{"compound": "orthorhombic Sc2In3AlN6", "space_group": "Fmmm, orthorhombic", "system": "applied [010]–[001] shear of +0.75%", "method": "r²SCAN", "remark": "doubtful: the k-points may have missed a band edge, or a crossing of bands", "hole mass (harmonic mean over directions) [m_e]": 0.591}
{"compound": "monoclinic TaNbO5", "space_group": "Pm, monoclinic", "system": "+1% equibiaxial strain in (001)", "method": "GGA-PBE", "remark": "doubtful", "hole mass (harmonic mean over directions) [m_e]": 2.134}
{"compound": "Ba2SrTi3O9", "space_group": "Cm", "method": "r²SCAN", "remark": "doubtful", "hole mass (harmonic mean over directions) [m_e]": 1.218}
{"compound": "Mg2HfSnO6", "space_group": "I4/m", "method": "GGA-PBE", "remark": "doubtful", "hole mass (harmonic mean over directions) [m_e]": 1.443}
{"compound": "monoclinic SnGe3O7", "space_group": "C2, monoclinic", "method": "vdW-DF-cx", "hole mass (harmonic mean over directions) [m_e]": 1.821}
{"compound": "tetragonal Zn5S4Te", "space_group": "I-4m2, tetragonal", "method": "GGA-PBEsol", "hole mass (harmonic mean over directions) [m_e]": 0.452}
{"compound": "HfZrO4", "space_group": "P-4m2", "system": "+2.25% shear strain between [110] and [001]", "method": "GLLB-SC", "remark": "doubtful", "hole mass (harmonic mean over directions) [m_e]": 1.828}
{"compound": "tetragonal BaSrHf2O6", "space_group": "P4/mmm, tetragonal", "system": "ε_[010] = -1%, uniaxial", "method": "PBE+D3(BJ)-ATM", "hole mass (harmonic mean over directions) [m_e]": 1.305, "energy relative to the unstrained cell [meV/atom]": 1.073, "uniaxial stress, positive in tension [GPa]": -2.391}